Simulation summary

Q: What does r²SCAN give for HfNb2Ru5B2 (Cmmm)?
A: The 5d orbital population per Hf atom (occupied states) is 2.8, the hafnium 5d band centre (filled states only, Fermi level at zero) is -2.90 eV, the 4d orbital population per Nb atom (occupied states) is 4.0, the niobium 4d band centre (filled states only, Fermi level at zero) is -3.02 eV, the 4d orbital population per Ru atom (occupied states) is 7.2 and the ruthenium 4d band centre (filled states only, Fermi level at zero) is -3.06 eV.

Q: What does r²SCAN give for Ni12GeSi3 (#123)?
A: The partial DOS of Ni 3d states at EF per eV and Ni atom is 0.66, the partial DOS of Ge 4s states at EF per eV and Ge atom is 0.00, the partial DOS of Ge 4p states at EF per eV and Ge atom is 0.058 and the partial DOS of Si 3p states at EF per eV and Si atom is 0.051.

Task: estimate the r²SCAN result for MnAl2Si (P63/mmc).
Answer: largest sphere-integrated spin magnetic moment 0.80 Bohr magnetons

Q: What does HSE give for Ba2MnAlS5 (#36)?
A: The calculated Eg is 0.78 eV.

Task: estimate the r²SCAN result for Mg3Ni2Ga (#227).
Answer: 3d orbital population per Ni atom (occupied states) 9.0, nickel 3d band centre (filled states only, Fermi level at zero) -1.74 eV, 4s orbital population per Ga atom (occupied states) 1.5, gallium 4s band centre (filled states only, Fermi level at zero) -7.04 eV, 4p orbital population per Ga atom (occupied states) 3.1 and gallium 4p band centre (filled states only, Fermi level at zero) -3.54 eV

Q: What does r²SCAN give for Hf7SiO16 (#1)?
A: The Bader partial charge averaged over Hf sites is 2.73 e, the Bader partial charge averaged over Si sites is 3.29 e and the Bader partial charge averaged over O sites is -1.40 e.

Task: estimate the r2SCAN+U result for MgNiF6 (#148).
Answer: Bader partial charge averaged over Mg sites 1.81 e, Bader partial charge averaged over Ni sites 1.93 e and Bader partial charge averaged over F sites -0.62 e

Task: estimate the r²SCAN result for MnPd15Au4 (#123).
Answer: net magnetization 0.38 μ_B/atom